Computed values

1. monoclinic SnSi2Ge3 (Cm), 44% unlike-species pairs, Cm ordering: RPBE formation energy per atom 0.09 eV per atom
2. hexagonal MnInO3 (P6_3/mmc), alternating spin-up and spin-down (0001) planes: PBEsol total magnetic moment per atom 0.00 Bohr magnetons per atom